Computed values

Within HSE06, GdInPd2 (110) (space group Fm-3m) (d_slab = 7.1 Å) is found to have a workfunction of 3.4 eV.

Within BLYP, AuIn2Pd8 (010) (space group Immm) (d_slab = 10.6 Å) (remark: doubtful) is found to have a workfunction of 4.6 eV.

Within LDA, AlCoCu3 (space group I4mm) is found to have an average DOS within approximately ±0.2 eV of the Fermi level of 0.781 states/eV per atom, a spin polarisation near the Fermi level of -55.60 % and a largest local magnetic moment (spin contribution) of 1.440 μ_B.

Within HSE06, CaGeN4SiZn (space group I-4) is found to have a cell volume per atom of 12 Å^3/atom.

NdP5 (space group P2_1/m) was studied in HSE06, where its spin polarisation near the Fermi level equals 7.76 % and its largest local magnetic moment (spin contribution) equals 3.006 μ_B.

Within PBEsol+D3, a neutral antimony antisite on the aluminum site (Sb(Al)) (site 4 of 6) in Al6As6GaSb (space group R3m) (42-atom supercell, elemental reference states) (remark: doubtful: it includes the strain energy of another functional's geometry) is found to have a defect formation energy of 2.5 eV.

A neutral Ni vacancy (6-fold site) in ScNiAl (space group P31m) (27-atom cell) was studied in LDA, where its average DOS within approximately ±0.4 eV of the Fermi level equals 0.661 states/eV per atom.

Within r²SCAN+D3(BJ)-ATM, Nb2O8TiV (010) (space group Cmmm) (d_slab = 10.0 Å) (remark: doubtful: it includes the strain energy of another functional's geometry) is found to have a γ_surf of 0.7 J/m².

MoNi5Pt6 (space group Immm) was studied in r2SCAN (remark: doubtful), where its ΔHf equals -0.2 eV/atom.

Within r²SCAN+SOC, a neutral vacancy on the niobium sublattice (V(Nb)) in AlAuNb (space group I4mm) (27-atom supercell, elemental reference states) is found to have a defect formation energy of 1.6 eV.

Within r2SCAN, Hf substituting for Zr in Mg2ScZrAu2Ag2 (space group P-4m2) (1 in 4) is found to have an average DOS within approximately ±0.4 eV of the Fermi level of 0.512 states/eV per atom.

Within r2SCAN, AlAs2Ga2InSb2 (space group Cm) is found to have a ΔHf of -0.3 eV/atom.

CoFe4Pt3 (space group P-1) was studied in r2SCAN, where its a-axis lattice constant equals 3.925 Å, its lattice parameter b equals 4.503 Å, its c-axis length equals 7.014 Å, its density equals 13.47 g cm⁻³, its mean nearest-neighbor separation equals 2.535 Å and its average distance from Co to its 12 nearest neighbors equals 2.628 Å.

A neutral F vacancy in NaSrVF6 (space group P312) (27-atom cell) was studied in HSE06, where its calculated E_LUMO − E_HOMO equals 0.292 eV, its cell spin magnetic moment equals 7 μ_B and its largest local magnetic moment (spin contribution) equals 2.299 μ_B.

NTiV (space group P3m1) was studied in r2SCAN, where its K0 equals 228 GPa.

ordered Hf0.75Ti0.25As (space group P3m1) was studied in r2SCAN, where its average DOS within approximately ±0.2 eV of the Fermi level equals 0.328 states/eV per atom, its G_VRH equals 75.07 GPa, its Hill Young's modulus EH equals 189.1 GPa, its single-crystal elastic constant C11 equals 195.2 GPa, its single-crystal elastic constant C12 equals 87.05 GPa and its single-crystal elastic constant C13 equals 99.11 GPa.